Mg5ZnSe2Te4 in P3m1 was studied in r2SCAN+SOC, where its calculated band gap Eg equals 1.8 eV.
Co4Rh in I4/m was studied in PBEsol+DMFT, where its largest screened d-shell local moment in the paramagnetic phase equals 0.847 μ_B, its highest instantaneous on-site magnetic moment of the d electrons equals 1.669 μ_B and its mass enhancement factor equals 2.333.
KSnBrI2 in P21/m was studied in optB88-vdW, where its lowest zone-center optical phonon frequency (negative if imaginary) equals 26.09 cm⁻¹.
C3S2 in Cmce (pressure: 1 GPa) was studied in optPBE-vdW, where its calculated Eg (direct) equals 1.731 eV.